Computed values

crystal, symmetry, system, theory, remark, result
tetragonal ZrO2, -, Nb_Zr, r²SCAN with HSE06 band edges, less sure for a partly filled d or f shell; the host's gap may be too narrow; this method missed its lab check, (+/0) donor level above the valence band 4.24 eV; (+/0) donor level below the conduction band 1.47 eV; (0/-) acceptor level above the valence band 4.65 eV; (0/-) acceptor level below the conduction band 1.05 eV
MoOF4* + Zn* → MoOF3* + ZnF* on Mo(110), -, -, harmonic transition-state theory on optB88-vdW//rev-vdW-DF2, "the same calculation in rev-vdW-DF2 missed its lab check on barriers; only an estimate, as no saddle converged; further bonds break past the saddle", "log10 of the forward reaction rate per site in s⁻¹ at unit coverages and 200 °C 9.1; log10 of the forward reaction rate per site in s⁻¹ at unit coverages and 300 °C 10.0; log10 of the forward reaction rate per site in s⁻¹ at unit coverages and 400 °C 10.6; log10 kb (s⁻¹ per site, unit coverages) at 300 °C 6.6"
pristine (100) surface of TiN, -, "reaction Ru(chd)(CO)3 → Ru(chd)(CO)2* + CO* (Ru(chd)(CO)3 = tricarbonyl(1,3-cyclohexadiene)ruthenium) at a full inhibitor layer of acetylacetone (enol) (bound by Hacac → C5H7O2* + ½ H2; 3.4 per nm²), supercell area 1.78 nm², p_gas = 10 Pa", transition-state theory on r²SCAN+rVV10, "not checked against measurements; from a constrained structure, not a true saddle; with estimated vibrations", log10 of the reactive sticking coefficient at 250 °C -32.4
a-Si3N4 with 4.3 F/nm² and 4.3 NH/nm², -, "reaction F* + HfCl4 → Cl* + HfFCl3, supercell area 1.16 nm², p_gas = 10 Pa", transition-state theory on r²SCAN+rVV10, this method missed its lab check on sticking probabilities; its edge-sharing tetrahedra may be unusually reactive; one patch of a glass that a learned potential made; the slab has a lower form, "log10 of the net rate per site in s⁻¹ at 150 °C, ignoring competing reactions -3.6; log10 of the net rate per site in s⁻¹ at 250 °C, ignoring competing reactions -3.1; log10 of the net rate per site in s⁻¹ at 350 °C, ignoring competing reactions -2.8; log10 of the net rate per site in s⁻¹ at 450 °C, ignoring competing reactions -2.5"
otherwise H-passivated Si(001)-2×1 surface, -, "reaction SiH2* → Si* + H2(g) (elimination from an adsorbed fragment; the group's H leaves with one of its own H atoms) bridging the two atoms of one dimer (Si and Si), surface supercell of 2.36 nm²", HSE06-D3(BJ)//r²SCAN+rVV10 with a ωB97M-V cluster correction, not checked against measurements, reaction energy to the separated products 1.69 eV; pre-desorption reaction energy (to adsorbed products) 1.65 eV; energy required to desorb the gaseous product 0.05 eV
4H-SiC, -, "Mo_Si, polytype 4H, cubic (k) Si site, charge state +2, direction-averaged, carrier scattering of phonons omitted", PBEsol (partly with r²SCAN force constants) + T-matrix and Boltzmann transport, "the same calculation in r2SCAN missed its lab check on dopants that give free carriers; the defect's scattering is probably a little low; from a small supercell, whose images affect the defect strongly", "κph (T = 300 K, n_def = 1 × 10¹⁷ cm⁻³) 422 W/(m K); phonon thermal conductivity at 300 K and a defect density of 1 × 10¹⁸ cm⁻³ 396 W/(m K); lattice thermal conductivity κl (300 K, 1e19 defects/cm³) 300 W/(m K); phononic thermal conductivity at 300 K with 1 × 10²⁰ defects per cubic centimeter 155 W/(m K)"
the gas-phase dissociative ionization e⁻ + IrH → Ir + H⁺ + 2 e⁻, -, -, PBE0-D3(BJ)//ωB97X-D3(BJ), "not checked against measurements; includes a large, rough spin-orbit shift", thermochemical threshold Eth(0 K) 16.60 eV
FeAl6, Cmcm, "r2SCAN structure, axes b < a < c", r²SCAN + Boltzmann transport with a constant mean free path, not checked against measurements, "transverse orbital magnetoresistance Δρ/ρ at Bλ = 100 T nm (averaged over three axes) 3.0 %; transverse orbital magnetoresistance Δρ/ρ at Bλ = 1000 T nm (averaged over three axes) 80 %; relative resistivity change from orbital motion in a longitudinal magnetic field, averaged over three axes at Bℓ = 100 T nm 1.6 %; relative resistivity change from orbital motion in a longitudinal magnetic field, averaged over three axes at Bℓ = 1000 T nm 21 %"
m-phase HfO2 (P21/c) containing yttrium at 3.12% and tantalum at 3.12% of all cations, -, "stress-free, Hf30YTaO64 SQS supercell, one configuration", hybrid DFT (HSE06), -, "tr(ε^S)/3 (static, relative) 17.2; minimum principal static dielectric constant (clamped, constant strain) 14.4; intermediate principal value of the clamped static dielectric tensor 17.7; largest principal low-frequency dielectric constant, clamped (fixed strain) 19.5"
Al3Zr, I4/mmm, "Al vacancy, the 4e Al site, D023 structure", r²SCAN + dilute-defect thermodynamics, not checked against measurements, effective E_f of the defect in stoichiometric material at low T 1.61 eV
sinoite (Si2ON2), -, Co_Si, DD-RSH-CAM, -, "minimum Co–O interatomic distance in charge state 0 1.75 Å; Δr(Co) from the lattice site, q = 0 0.22 Å; minimum Co–O interatomic distance in charge state -1 1.78 Å; Δr(Co) from the lattice site, q = -1 0.11 Å; minimum Co–O interatomic distance in charge state -2 1.86 Å; Δr(Co) from the lattice site, q = -2 0.14 Å"
clean (110) surface of rutile-phase SnO2 following HCl adsorption to a coverage of 3.1 molecules/nm², -, cell area 1.29 nm², HSE06//r²SCAN+rVV10, sensitive to the slab's thickness, ΔE_vac vs. the unmodified surface (referenced to the potential deep in the slab) -0.02 eV
anatase-phase TiO2 with 1 Ti replaced by Sc and 1 O replaced by Cl in a cell of 8 formula units, -, "lowest in energy of the arrangements tried, cell shape and volume relaxed, space group P1", DFT (PBEsol), not checked against measurements; functionals give different space groups, "min. optical phonon freq. at Γ (24 atoms/cell, no NAC) 55 cm⁻¹; frequency of the hardest optical Γ mode in the 24-atom cell with no LO-TO correction 814 cm⁻¹"
tetragonal (P42/nmc) HfO2 with Er on 6.25% of the cation sites and compensating vacancies on 1.56% of the O sites, -, "clamped to the polar phase's (001) plane at -2% biaxial strain, in its own lowest orientation, one quasi-random Hf30Er2O63 cell", DFT (r2SCAN), the same calculation in r2SCAN+rVV10 missed its lab check, "tr(ε^S)/3 (static, relative) 46.8; out-of-plane static permittivity at fixed strain, fourfold axis in plane 60.6; minimum principal static dielectric constant (clamped, constant strain) 19.7; intermediate principal value of the clamped static dielectric tensor 45.7; largest principal low-frequency dielectric constant, clamped (fixed strain) 75.1"
"aqueous cleavage of the Sn-O bond of Sn(OH)3-OZn(OH)(H2O)2 (a cluster model of an oxide of In, Ga, Zn or Sn, such as IGZO or ITO) by F⁻", -, "3 additional explicit water molecules, 1 M etchant, pathway in which the metal first binds the incoming group", PBE0-D3(BJ)/SMD//B3LYP-D4, "this method missed its lab check; the change with temperature is unreliable; the metal has fewer neighbors than in many solids, so may react far more easily than its film; the metal may hold too few waters; ωB97M-V's barriers on metals are below measured ones; forms with a further bridge, which can be much lower, were left out", log10(k_Eyring/s⁻¹) per bond at 80 °C with 1 mol/L etchant 5.5
gas-phase reaction AlH(CH3)Cl → Al(CH2)Cl + H2, -, -, transition-state theory on ωB97M(2)//PBE0-D3(BJ) with Lindemann falloff, the same calculation in ωB97M-V missed its lab check on main-group rates, base-10 logarithm of the reaction rate constant in s⁻¹ at 300 °C in N2 at 100 Pa -16.3